First-principles data

RPBE predicts that Hf diffusion in bulk Ir (remark: the same calculation in r2SCAN missed its lab check) has a migration energy of the Hf–vacancy pair on Ir sites of 2.49 eV.